Ti2ZnGa (space group P4/mmm) by PET-OMat-S (machine-learned potential) (remark: without LO-TO splitting) -> highest optical phonon frequency at Γ 304 cm⁻¹
MgMnW2O8 (space group P2), spins up-up-down by HSE06 hybrid DFT -> maximum local spin moment 4.512 μB, energy relative to the ferromagnetically initialized state -4.221 meV per Mn atom